First-principles data

At the harmonic transition-state theory on optB88-vdW//rev-vdW-DF2 level, Mo(C₆H₆)₂* → Mo(C₆H₆)* + C₆H₆* on Mo(321) (remark: the same calculation in rev-vdW-DF2 missed its lab check on barriers; DFT didn't follow the whole path) shows a log10 of the forward rate constant in s⁻¹ at 200 °C of 10.5, a log10 of the forward rate constant in s⁻¹ at 300 °C of 10.7, a log10 of the forward rate constant in s⁻¹ at 400 °C of 10.9, a base-10 logarithm of the per-site reverse rate constant in s⁻¹ at 300 °C and unit coverages of 0.8 and a log10 of the reaction probability per gas-surface collision at 300 °C of 0.0.
According to harmonic transition-state theory on r2SCAN+rVV10//rev-vdW-DF2, the reaction Ru(C6H6)(chd)* + O* → Ru(cyclo[CH2CHCHCHCHCH])(C6H6)* + OH* on Ru(0001) (chd: 1,3-cyclohexadiene) (remark: the same calculation in rev-vdW-DF2 missed its lab check on barriers) has a lg(k_f/s⁻¹) at 200 °C, site-normalised, unit coverages of -9.8, a lg(k_f/s⁻¹) at 300 °C, site-normalised, unit coverages of -5.8, a lg(k_f/s⁻¹) at 400 °C, site-normalised, unit coverages of -3.0 and a base-10 logarithm of the per-site reverse rate constant in s⁻¹ at 300 °C and unit coverages of -24.1.